Computed values

clean (100)-oriented TiN surface, Co(CO)3(NO) adsorbed, cell footprint 1.16 nm², gas pressure set to 10 Pa / transition-state theory on r2SCAN+rVV10 (remark: not checked against measurements; its electronic state is in doubt; the adsorbed molecule has a nearly broken bond) / log10(equilibrium coverage) of the molecularly adsorbed species at 250 °C, as a fraction of sites and with reactions neglected 0.0
O-precovered W(110) (θ = 0.5 ML, threefold hollows, 2×1 structure), bis(cyclopentadienyl)ruthenium adsorbed, cell footprint 1.13 nm², gas pressure set to 10 Pa / transition-state theory on r2SCAN+rVV10 (remark: not checked against measurements) / log10(equilibrium coverage) of the molecularly adsorbed species at 250 °C, as a fraction of sites and with reactions neglected -5.3